Relaxed structures from a DFT study of CHCHCHCHCHC adsorbed on Pt(111)

They can include metastable forms and reference structures, such as a clean host or a free molecule. Learned potentials proposed many of the starting structures, and made any amorphous part.

A slab (C6H5Pt76), relaxed in rev-vdW-DF2 with the first 38 atoms held:
87
Lattice="12.1874 0 0 -6.0937 10.5546 0 0 0 25" pbc="T T F"
Pt 0 0 6
Pt 4.811 0.555 6
Pt 9.622 1.111 6
Pt 2.245 1.667 6
Pt 7.056 2.222 6
Pt -0.321 2.777 6
Pt 4.49 3.333 6
Pt 9.301 3.889 6
Pt 1.924 4.444 6
Pt 6.735 5 6
Pt -0.641 5.555 6
Pt 4.169 6.111 6
Pt -3.207 6.666 6
Pt 1.604 7.222 6
Pt 6.414 7.777 6
Pt -0.962 8.333 6
Pt 3.849 8.888 6
Pt -3.528 9.444 6
Pt 1.283 9.999 6
Pt 3.207 0.37 8.283
Pt 8.018 0.926 8.283
Pt 0.641 1.481 8.283
Pt 5.452 2.037 8.283
Pt 10.263 2.592 8.283
Pt 2.886 3.148 8.283
Pt 7.697 3.703 8.283
Pt 0.321 4.259 8.283
Pt 5.132 4.814 8.283
Pt -2.245 5.37 8.283
Pt 2.566 5.925 8.283
Pt 7.377 6.481 8.283
Pt 0 7.036 8.283
Pt 4.811 7.592 8.283
Pt -2.566 8.147 8.283
Pt 2.245 8.703 8.283
Pt -5.132 9.258 8.283
Pt -0.321 9.814 8.283
Pt 4.49 10.369 8.283
Pt 1.602 0.168 10.529
Pt 6.418 0.742 10.529
Pt 3.843 1.853 10.525
Pt 6.09 3.516 10.53
Pt 5.762 6.282 10.527
Pt 3.193 7.395 10.535
Pt 0.639 8.506 10.526
Pt 5.46 9.057 10.524
Pt -1.927 9.62 10.529
Pt 2.894 10.187 10.525
Pt 11.244 1.312 10.584
Pt 8.679 2.429 10.57
Pt 1.277 2.974 10.562
Pt -1.279 4.07 10.615
Pt 3.491 4.626 10.559
Pt 8.352 5.179 10.567
Pt 0.92 5.725 10.607
Pt -1.593 6.817 10.6
Pt -4.145 7.922 10.565
Pt 4.806 0.582 12.832
Pt 9.585 1.054 12.839
Pt 2.28 1.618 12.805
Pt 7.026 2.206 12.828
Pt 4.489 3.328 12.832
Pt 6.695 5 12.814
Pt 4.18 6.12 12.835
Pt 1.622 7.273 12.828
Pt 6.419 7.75 12.829
Pt -0.944 8.42 12.807
Pt 3.856 8.876 12.826
Pt -3.524 9.448 12.843
Pt 1.276 10.011 12.82
Pt 6.105 10.455 12.838
Pt -0.334 2.583 12.914
Pt 9.207 3.825 12.95
Pt 2.004 4.473 12.93
Pt -3.232 6.734 12.95
Pt -0.712 5.643 13.085
C 0.358 4.242 14.003
C -2.188 5.91 14.508
C 9.314 4.668 14.928
C 0.131 3.321 15.058
H 8.27 4.873 15.214
H -1.891 6.631 15.287
H 1.022 2.781 15.397
C 9.879 3.628 15.766
C -1.039 3.114 15.865
H 9.136 3.138 16.404
H -0.911 2.328 16.613

A slab (C6H5Pt76), relaxed in rev-vdW-DF2 with the first 38 atoms held:
87
Lattice="12.1874 0 0 -6.0937 10.5546 0 0 0 25" pbc="T T F"
Pt 0 0 6
Pt 4.811 0.555 6
Pt 9.622 1.111 6
Pt 2.245 1.667 6
Pt 7.056 2.222 6
Pt -0.321 2.777 6
Pt 4.49 3.333 6
Pt 9.301 3.889 6
Pt 1.924 4.444 6
Pt 6.735 5 6
Pt -0.641 5.555 6
Pt 4.169 6.111 6
Pt -3.207 6.666 6
Pt 1.604 7.222 6
Pt 6.414 7.777 6
Pt -0.962 8.333 6
Pt 3.849 8.888 6
Pt -3.528 9.444 6
Pt 1.283 9.999 6
Pt 3.207 0.37 8.283
Pt 8.018 0.926 8.283
Pt 0.641 1.481 8.283
Pt 5.452 2.037 8.283
Pt 10.263 2.592 8.283
Pt 2.886 3.148 8.283
Pt 7.697 3.703 8.283
Pt 0.321 4.259 8.283
Pt 5.132 4.814 8.283
Pt -2.245 5.37 8.283
Pt 2.566 5.925 8.283
Pt 7.377 6.481 8.283
Pt 0 7.036 8.283
Pt 4.811 7.592 8.283
Pt -2.566 8.147 8.283
Pt 2.245 8.703 8.283
Pt -5.132 9.258 8.283
Pt -0.321 9.814 8.283
Pt 4.49 10.369 8.283
Pt 1.612 0.182 10.525
Pt 6.433 0.714 10.525
Pt 3.861 1.838 10.528
Pt 8.673 2.399 10.529
Pt 6.106 3.509 10.527
Pt 8.34 5.183 10.533
Pt 5.765 6.298 10.546
Pt -1.922 9.602 10.524
Pt 11.253 1.343 10.582
Pt 1.286 2.974 10.559
Pt -1.268 4.075 10.562
Pt 3.53 4.628 10.565
Pt 0.958 5.756 10.585
Pt -1.619 6.837 10.556
Pt 3.203 7.421 10.593
Pt -4.216 7.953 10.578
Pt 0.666 8.482 10.607
Pt 5.458 9.08 10.562
Pt 2.923 10.181 10.574
Pt 0.063 0.074 12.824
Pt 4.847 0.522 12.829
Pt 2.308 1.622 12.819
Pt 7.085 2.203 12.831
Pt 4.582 3.242 12.836
Pt 9.248 3.895 12.826
Pt 2.109 4.415 12.833
Pt 6.758 4.973 12.831
Pt -0.998 8.354 12.835
Pt -3.534 9.445 12.834
Pt 1.303 10.028 12.838
Pt 9.634 1.176 12.855
Pt -0.767 5.612 12.89
Pt 4.234 6.025 12.859
Pt -3.282 6.703 12.85
Pt 3.915 9.042 12.924
Pt -0.318 2.764 13.043
Pt 1.63 7.248 13.005
Pt 6.362 7.777 13.028
C 0.328 4.381 13.98
C 4.867 8.057 14.444
C 1.403 4.846 14.812
C 4.044 6.851 14.767
C 1.458 6.331 15.008
C 2.597 7.185 14.989
H 5.286 8.665 15.264
H 2.429 8.178 15.425
H 4.477 6.143 15.494
H 0.558 6.757 15.466
H 1.874 4.191 15.556

A slab (C6H5Pt76), relaxed in rev-vdW-DF2 with the first 38 atoms held:
87
Lattice="12.1874 0 0 -6.0937 10.5546 0 0 0 25" pbc="T T F"
Pt 0 0 6
Pt 4.811 0.555 6
Pt 9.622 1.111 6
Pt 2.245 1.667 6
Pt 7.056 2.222 6
Pt -0.321 2.777 6
Pt 4.49 3.333 6
Pt 9.301 3.889 6
Pt 1.924 4.444 6
Pt 6.735 5 6
Pt -0.641 5.555 6
Pt 4.169 6.111 6
Pt -3.207 6.666 6
Pt 1.604 7.222 6
Pt 6.414 7.777 6
Pt -0.962 8.333 6
Pt 3.849 8.888 6
Pt -3.528 9.444 6
Pt 1.283 9.999 6
Pt 3.207 0.37 8.283
Pt 8.018 0.926 8.283
Pt 0.641 1.481 8.283
Pt 5.452 2.037 8.283
Pt 10.263 2.592 8.283
Pt 2.886 3.148 8.283
Pt 7.697 3.703 8.283
Pt 0.321 4.259 8.283
Pt 5.132 4.814 8.283
Pt -2.245 5.37 8.283
Pt 2.566 5.925 8.283
Pt 7.377 6.481 8.283
Pt 0 7.036 8.283
Pt 4.811 7.592 8.283
Pt -2.566 8.147 8.283
Pt 2.245 8.703 8.283
Pt -5.132 9.258 8.283
Pt -0.321 9.814 8.283
Pt 4.49 10.369 8.283
Pt 6.409 0.716 10.532
Pt 3.826 1.834 10.527
Pt 8.652 2.387 10.522
Pt 6.074 3.498 10.515
Pt 3.502 4.621 10.525
Pt 8.327 5.184 10.516
Pt 0.967 5.75 10.539
Pt 5.767 6.293 10.549
Pt -1.6 6.847 10.529
Pt 0.649 8.52 10.54
Pt 1.589 0.162 10.584
Pt 11.232 1.284 10.576
Pt 1.244 2.948 10.577
Pt -1.275 4.055 10.559
Pt 3.235 7.451 10.612
Pt -4.173 7.97 10.562
Pt 5.46 9.08 10.583
Pt -1.958 9.616 10.575
Pt 2.923 10.17 10.627
Pt 4.826 0.549 12.84
Pt 2.279 1.699 12.824
Pt 7.005 2.21 12.829
Pt 4.467 3.3 12.828
Pt 9.249 3.943 12.797
Pt 1.869 4.433 12.842
Pt 6.699 4.892 12.825
Pt -0.652 5.576 12.839
Pt 4.099 6.015 12.822
Pt -3.182 6.634 12.807
Pt 1.6 7.214 12.842
Pt 6.358 7.547 12.827
Pt -0.922 8.325 12.842
Pt 1.271 10 12.85
Pt 0.031 0.073 12.922
Pt 9.513 1.216 12.885
Pt -0.371 2.806 13.015
Pt -3.394 9.416 13.004
Pt 3.879 8.926 13.112
C -5.105 9.174 13.927
C 10.711 1.784 14.436
C 11.371 0.515 14.814
C 6.37 8.336 14.844
C 4.38 9.891 15.037
C 4.941 8.585 15.116
H 10.309 2.453 15.212
H 0.01 0.593 15.542
H 6.905 7.66 15.517
H 3.412 10.075 15.517
H 4.406 7.807 15.665

A slab (C6H5Pt76), relaxed in rev-vdW-DF2 with the first 38 atoms held:
87
Lattice="12.1874 0 0 -6.0937 10.5546 0 0 0 25" pbc="T T F"
Pt 0 0 6
Pt 4.811 0.555 6
Pt 9.622 1.111 6
Pt 2.245 1.667 6
Pt 7.056 2.222 6
Pt -0.321 2.777 6
Pt 4.49 3.333 6
Pt 9.301 3.889 6
Pt 1.924 4.444 6
Pt 6.735 5 6
Pt -0.641 5.555 6
Pt 4.169 6.111 6
Pt -3.207 6.666 6
Pt 1.604 7.222 6
Pt 6.414 7.777 6
Pt -0.962 8.333 6
Pt 3.849 8.888 6
Pt -3.528 9.444 6
Pt 1.283 9.999 6
Pt 3.207 0.37 8.283
Pt 8.018 0.926 8.283
Pt 0.641 1.481 8.283
Pt 5.452 2.037 8.283
Pt 10.263 2.592 8.283
Pt 2.886 3.148 8.283
Pt 7.697 3.703 8.283
Pt 0.321 4.259 8.283
Pt 5.132 4.814 8.283
Pt -2.245 5.37 8.283
Pt 2.566 5.925 8.283
Pt 7.377 6.481 8.283
Pt 0 7.036 8.283
Pt 4.811 7.592 8.283
Pt -2.566 8.147 8.283
Pt 2.245 8.703 8.283
Pt -5.132 9.258 8.283
Pt -0.321 9.814 8.283
Pt 4.49 10.369 8.283
Pt 1.607 0.169 10.536
Pt 3.843 1.845 10.529
Pt 3.537 4.633 10.516
Pt 0.954 5.752 10.521
Pt 5.782 6.295 10.549
Pt 3.206 7.428 10.515
Pt 0.628 8.532 10.534
Pt 5.462 9.093 10.525
Pt -1.923 9.621 10.54
Pt 2.889 10.206 10.527
Pt 6.425 0.772 10.576
Pt 11.237 1.332 10.581
Pt 8.654 2.425 10.587
Pt 1.263 2.961 10.559
Pt 6.108 3.51 10.56
Pt -1.295 4.069 10.577
Pt 8.348 5.17 10.579
Pt -1.627 6.825 10.621
Pt -4.139 7.912 10.616
Pt 4.785 0.529 12.841
Pt 9.637 1.061 12.832
Pt 2.259 1.667 12.832
Pt 4.454 3.326 12.802
Pt 1.996 4.464 12.794
Pt 6.571 5.16 12.824
Pt 4.1 6.191 12.823
Pt 1.626 7.267 12.826
Pt 6.368 7.887 12.83
Pt -0.959 8.348 12.842
Pt 3.84 8.923 12.833
Pt -3.537 9.46 12.843
Pt 1.276 9.989 12.835
Pt 0.013 0.051 12.853
Pt 9.349 3.821 12.924
Pt -0.502 5.6 12.88
Pt 6.969 2.118 13.009
Pt -0.27 2.809 13.02
Pt -3.192 6.625 13.108
C 7.612 3.718 13.931
C -0.605 4.285 14.434
C -2.034 4.343 14.813
C 7.238 4.758 14.842
C -2.61 5.709 15.035
C 8.166 5.872 15.115
H 0.175 4.298 15.21
H 9.812 3.591 15.545
H 6.383 4.632 15.514
H -1.971 6.456 15.517
H 7.758 6.724 15.664

A slab (C6H5Pt76), relaxed in rev-vdW-DF2 with the first 38 atoms held:
87
Lattice="12.1874 0 0 -6.0937 10.5546 0 0 0 25" pbc="T T F"
Pt 0 0 6
Pt 4.811 0.555 6
Pt 9.622 1.111 6
Pt 2.245 1.667 6
Pt 7.056 2.222 6
Pt -0.321 2.777 6
Pt 4.49 3.333 6
Pt 9.301 3.889 6
Pt 1.924 4.444 6
Pt 6.735 5 6
Pt -0.641 5.555 6
Pt 4.169 6.111 6
Pt -3.207 6.666 6
Pt 1.604 7.222 6
Pt 6.414 7.777 6
Pt -0.962 8.333 6
Pt 3.849 8.888 6
Pt -3.528 9.444 6
Pt 1.283 9.999 6
Pt 3.207 0.37 8.283
Pt 8.018 0.926 8.283
Pt 0.641 1.481 8.283
Pt 5.452 2.037 8.283
Pt 10.263 2.592 8.283
Pt 2.886 3.148 8.283
Pt 7.697 3.703 8.283
Pt 0.321 4.259 8.283
Pt 5.132 4.814 8.283
Pt -2.245 5.37 8.283
Pt 2.566 5.925 8.283
Pt 7.377 6.481 8.283
Pt 0 7.036 8.283
Pt 4.811 7.592 8.283
Pt -2.566 8.147 8.283
Pt 2.245 8.703 8.283
Pt -5.132 9.258 8.283
Pt -0.321 9.814 8.283
Pt 4.49 10.369 8.283
Pt 6.407 0.737 10.528
Pt 8.664 2.403 10.534
Pt 6.096 3.514 10.52
Pt 8.351 5.189 10.528
Pt 5.776 6.292 10.521
Pt -1.6 6.849 10.524
Pt 3.208 7.397 10.533
Pt 0.638 8.505 10.534
Pt 5.45 9.088 10.548
Pt 2.886 10.182 10.537
Pt 1.611 0.2 10.598
Pt 11.246 1.298 10.6
Pt 3.811 1.844 10.593
Pt 1.281 2.946 10.598
Pt -1.272 4.05 10.553
Pt 3.519 4.617 10.55
Pt 0.976 5.708 10.563
Pt -4.162 7.987 10.561
Pt -1.937 9.63 10.557
Pt 4.874 0.563 12.83
Pt 9.589 1.11 12.832
Pt 7.07 2.226 12.832
Pt 4.571 3.355 12.802
Pt 9.282 3.899 12.835
Pt 6.769 5.003 12.823
Pt -0.664 5.606 12.813
Pt 4.183 6.109 12.83
Pt -3.206 6.661 12.839
Pt 1.59 7.223 12.829
Pt 6.401 7.708 12.815
Pt -0.951 8.338 12.84
Pt 3.789 8.846 12.836
Pt 1.284 9.992 12.834
Pt 1.955 4.489 12.939
Pt 5.997 10.442 12.893
Pt -0.392 2.851 12.964
Pt -3.48 9.414 12.951
Pt 2.27 1.756 13.112
C 1.597 0.148 14.065
C 1.821 3.198 14.523
C 0.403 3.19 14.952
H 0.066 4.2 15.234
C -5.354 10.463 15.168
H 2.6 3.316 15.292
H -5.376 9.426 15.521
C -0.25 2.188 15.762
C -0.046 0.831 15.914
H -1.08 2.591 16.35
H 11.507 0.351 16.664
